DFT results

ωB97M-V/C-PCM//B3LYP-D4 predicts that Si–N bond rupture upon HF attack on the silicon nitride model compound Si(NH2)(OH)2-NH2 in aqueous media (associative pathway, 3 additional explicit waters, etchant concentration 1 mol/L) (remark: this method missed its lab check; the change with temperature is unreliable; ωB97M-V's Si-N barriers are far below those from measured etch rates) has a log10 of the pseudo-first-order Eyring rate constant per bond in s⁻¹ at 80 °C and 1 mol/L etchant of 8.9. LC-ωPBE-D3(BJ)/SMD//B3LYP-D4 gives F⁻-induced Y–O bond scission in the Y2O3 model cluster YCl2(H2O)-OY(OH)2(H2O) in water (extra explicit waters: 3, etchant: 1 M, path: new group binds to the metal first) (remark: this method missed its lab check; the change with temperature is unreliable; the metal has fewer neighbors than in many solids, so may react far more easily than its film; the metal may hold too few waters; ωB97M-V's barriers on metals are below measured ones; forms with a further bridge, which can be much lower, were left out) a log10 of the pseudo-first-order Eyring rate constant per bond in s⁻¹ at 80 °C and 1 mol/L etchant of 5.8. ωB97M-V/C-PCM//B3LYP-D4 gives the aqueous cleavage of the Si-O bond of Si(CH=CH2)(OH)2-OSiH3 (a cluster model of a low-k film or a silane's monolayer) by F⁻ (associative pathway, 3 additional explicit waters, etchant concentration 1 mol/L) (remark: this method missed its lab check; the change with temperature is unreliable) a log10 of the pseudo-first-order Eyring rate constant per bond in s⁻¹ at 80 °C and 1 mol/L etchant of 2.7. DLPNO-CCSD(T)/CBS//B3LYP-D4 plus ωB97M-V/SMD solvation gives the aqueous oxidation of the Si-Si bond of SiH2(OH)-SiH2CH3 (a cluster model of carbon-doped silicon) by H2O2 (explicit solvation by 3 extra waters, 1 molar etchant, oxidation in more than one elementary step) (remark: this method missed its lab check; the change with temperature is unreliable) a log10 of the pseudo-first-order Eyring rate constant per bond in s⁻¹ at 80 °C and 1 mol/L etchant of -5.8. ωB97M-V/C-PCM//B3LYP-D4 predicts that the aqueous-phase reaction of HF, aided by H3O⁺, with the silicon nitride model compound Si(NH2)2(OH)-NH2 to break the Si–N bond (explicit solvation by 3 extra waters, 1 molar etchant in preassociated form, associative channel) (remark: this method missed its lab check; the change with temperature is unreliable; another path, with a much lower barrier, may be taken instead; ωB97M-V's Si-N barriers are far below those from measured etch rates) has a log10(k_Eyring/s⁻¹) per bond at 80 °C with 1 mol/L pre-associated etchant of 6.7. r²SCAN-D4/SMD//B3LYP-D4 predicts that HF-induced Si–C bond rupture in Si(OH)3-CH2SiH3 (a molecular model of SiC or SiCO) in aqueous media (dissociative route in 1 M etchant with 2 extra explicit solvent waters) (remark: this method missed its lab check; the change with temperature is unreliable) has a log10 of the pseudo-first-order Eyring rate constant per bond in s⁻¹ at 80 °C and 1 mol/L etchant of -9.2. r²SCAN-D4/SMD//B3LYP-D4 predicts that aqueous Si–N bond cleavage in Si(OH)3-NHSiH3 (Si3N4 cluster model) by H2O with the assistance of H3PO4 (associative pathway, 3 additional explicit waters, etchant concentration 1 mol/L) (remark: this method missed its lab check; the change with temperature is unreliable; ωB97M-V's Si-N barriers are far below those from measured etch rates) has a log10 of the pseudo-first-order Eyring rate constant per bond in s⁻¹ at 80 °C and 1 mol/L etchant of 5.9 and a log10 of the pseudo-first-order Eyring rate constant per bond in s⁻¹ at 160 °C and 1 mol/L etchant of 5.2. ωB97M-V/C-PCM//B3LYP-D4 gives the aqueous cleavage of the Ti-N bond of Ti(OH)3-NHTi(OH)3 (a cluster model of the oxidised surface of a nitride of Ti) by H2O2 (keeping its O-O bond) (3 further explicit waters, etchant at 1 mol/L, a path on which the metal first binds the new group) (remark: this method missed its lab check; the change with temperature is unreliable; the metal has fewer neighbors than in many solids, so may react far more easily than its film; the metal may hold too few waters; ωB97M-V's barriers on metals are below measured ones; forms with a further bridge, which can be much lower, were left out) a log10 of the pseudo-first-order Eyring rate constant per bond in s⁻¹ at 80 °C and 1 mol/L etchant of 4.5. ωB97M-V/C-PCM//B3LYP-D4 predicts that the aqueous cleavage of the Si-O bond of Si(CH2Cl)(OH)2-OSiH3 (a cluster model of a low-k film or a silane's monolayer) by HF2⁻ (associative pathway, 3 additional explicit waters, etchant concentration 1 mol/L) (remark: this method missed its lab check; the change with temperature is unreliable) has a log10 of the pseudo-first-order Eyring rate constant per bond in s⁻¹ at 80 °C and 1 mol/L etchant of 3.2. LC-ωPBE-D3(BJ)/SMD//B3LYP-D4 gives Si–N bond rupture upon H3PO4 attack on the silicon nitride model compound Si(NH2)(OH)2-NH2 in aqueous media (associative pathway, 3 additional explicit waters, etchant concentration 1 mol/L) (remark: this method missed its lab check; the change with temperature is unreliable; ωB97M-V's Si-N barriers are far below those from measured etch rates) a log10 of the pseudo-first-order Eyring rate constant per bond in s⁻¹ at 80 °C and 1 mol/L etchant of 7.0 and a log10 of the pseudo-first-order Eyring rate constant per bond in s⁻¹ at 160 °C and 1 mol/L etchant of 8.4. LC-ωPBE-D3(BJ)/SMD//B3LYP-D4 predicts that the splitting of the germanium model compound GeH2(GeH3)-GeH3 at the Ge-Ge bond by the OH⁻ anion in water (reactants plus 3 explicit H2O, etchant conc. 1 M, direct non-adduct route) (remark: this method missed its lab check; the change with temperature is unreliable; ωB97M-V's barriers for Ge and SiGe are far above those from measured etch rates) has a log10 of the pseudo-first-order Eyring rate constant per bond in s⁻¹ at 80 °C and 1 mol/L etchant of -6.3. LC-ωPBE-D3(BJ)/SMD//B3LYP-D4 gives the aqueous cleavage of the Si-C bond of Si(OH)3-CH2SiH3 (a cluster model of SiC or SiCO) by OH⁻ (6 further explicit waters, etchant at 1 mol/L, associative path) (remark: this method missed its lab check; the change with temperature is unreliable; B3LYP-D4 and ωB97M-V disagree, so the saddle may be misplaced) a log10 of the pseudo-first-order Eyring rate constant per bond in s⁻¹ at 80 °C and 1 mol/L etchant of -5.7.